Simulation summary

At the G₀W₀@r2SCAN (with r2SCAN's spin-orbit coupling added) level, BaS$_2$ (C2/c, #15) shows a calculated smallest direct gap from G0W0 with spin-orbit coupling of 3.54 eV and a calculated G0W0+SOC direct–fundamental gap difference of 0.02 eV.